Formula; Symmetry; Case; Theory; Remark; Result
In5GaP4Sb2; Cm; Mg substituting for In (site 2 of 5), 1 in 15; hybrid DFT (HSE06); -; calculated gap between filled and empty levels 0.000 eV
Ag2ZnSnS2Te2; Fmm2; neutral S vacancy, 32-atom cell; DFT-PBEsol; -; calculated gap between filled and empty levels 0.000 eV
In2Al5P3Sb4; #160; S_P center (next to 1 Al and 3 In), 16.7% S; hybrid DFT (HSE06); doubtful: the cell isn't fully relaxed; calculated gap between filled and empty levels 0.000 eV
NaBa4B3N6; #229; neutral N_i center, 28-atom cell; hybrid DFT (HSE06); -; "calculated gap between filled and empty levels 2.038 eV; net spin moment of the cell 1 μB; largest spin moment on one atom 0.290 μB"
Mg2CuGaS4; #121; Pt_Cu center, 1 in 5; hybrid DFT (HSE06); -; "calculated gap between filled and empty levels 1.605 eV; net spin moment of the cell 1 μB; largest spin moment on one atom 0.550 μB"
SiP2O7; #14; In_Si center, 1 in 4; hybrid DFT (HSE06); doubtful: the k-points may have missed a band edge, or a crossing of bands; calculated gap between filled and empty levels 0.101 eV
MgHfPt2Bi2; #43; -; HISS; -; calculated gap between filled and empty levels 0.176 eV
Cs4SSe; #166; neutral V_S center, 24-atom cell; vdW-DF-cx; doubtful; calculated gap between filled and empty levels 0.441 eV
SiSSe; #12; As_S center, 10% As; r2SCAN+D3(BJ); -; calculated gap between filled and empty levels 1.042 eV
Ta3VN4; #187; neutral O_i center, 32-atom cell; DFT (r2SCAN); -; calculated gap between filled and empty levels 0.000 eV
Al6C3N2; #166; -; hybrid DFT (HSE06); -; calculated gap between filled and empty levels 0.384 eV
Hg14Zn2AsTe15; #8; -; hybrid DFT (HSE06); -; calculated gap between filled and empty levels 0.000 eV
BaV3O8; #11; K_Ba center, 1 in 4; PBE0; -; "calculated gap between filled and empty levels 1.571 eV; net spin moment of the cell 3 μB; largest spin moment on one atom 0.744 μB"
Ga2SbBi; P-4m2; Sn substituting for Bi, 1 in 8; hybrid DFT (HSE06); -; calculated gap between filled and empty levels 0.000 eV
Hg2Zn4SeTe5; #156; Sb_Zn center (site 1 of 4), 1 in 12; TM; -; calculated gap between filled and empty levels 0.000 eV
Ba2Sr7; P-31m; neutral Ba-on-Sr antisite (next to 2 Ba and 10 Sr), 27-atom cell; r2SCAN+D4; -; calculated gap between filled and empty levels 0.000 eV
Pb2AuI7; #2; neutral I_i center, 30-atom cell; hybrid DFT (HSE06); -; calculated gap between filled and empty levels 0.000 eV
kesterite Cu2ZnGeTe4; -; Hf_Cu center (site 2 of 2), 1 in 8; hybrid DFT (HSE06); -; calculated gap between filled and empty levels 0.000 eV
wolframite-type MgWO4; #13; Cd_W center, 1 in 4; DD-r2SCANH; -; "calculated gap between filled and empty levels 1.786 eV; net spin moment of the cell 4 μB; largest spin moment on one atom 0.924 μB"
CaTiGeO5; #15; substitutional vanadium on the Ti site, 1 in 4; DD-r2SCANH; -; "calculated gap between filled and empty levels 4.336 eV; net spin moment of the cell 1 μB; largest spin moment on one atom 0.863 μB"
BaHSI; #186; neutral V_H center, 32-atom cell; PBE0; -; "calculated gap between filled and empty levels 2.798 eV; net spin moment of the cell 1 μB"
PdSnSe4; #12; -; SCAN+rVV10; -; calculated gap between filled and empty levels 0.156 eV
Ca2AlBiO6; #14; -; DFT-PBEsol; -; calculated gap between filled and empty levels 1.882 eV
GeS2; #122; Re_Ge center, 1 in 10; r2SCAN0; -; "calculated gap between filled and empty levels 2.636 eV; net spin moment of the cell 1 μB; largest spin moment on one atom 0.735 μB"
stannite-type Cu2HgSnTe4; -; -; PBEsol+U; -; calculated gap between filled and empty levels 0.000 eV
Si2CN4; #41; Ir_Si center, 12.5% Ir; DFT (r2SCAN); -; calculated gap between filled and empty levels 0.749 eV
Ag2HgSnSTe3; #8; Ge_Sn center, 1 in 4; DFT (LDA); -; calculated gap between filled and empty levels 0.000 eV
Na2AuSn3; #194; -; HSEsol; -; calculated gap between filled and empty levels 0.000 eV
Cd2Sn2As3Sb; C2; P substituting for As (site 1 of 2), 1 in 12; hybrid DFT (HSE06); -; calculated gap between filled and empty levels 0.182 eV
CaMgTi2O6; R3; neutral Ca vacancy, 40-atom cell; DD-RSH-CAM; -; "calculated gap between filled and empty levels 3.054 eV; net spin moment of the cell 2 μB; largest spin moment on one atom 0.638 μB"
MoSTe; P3m1; I substituting for S (site 1 of 3), 1 in 12; rVV10; -; calculated gap between filled and empty levels 0.000 eV
Ga5AlP2As4; #156; neutral V_P center (site 1 of 2), 36-atom cell; WC; -; calculated gap between filled and empty levels 0.000 eV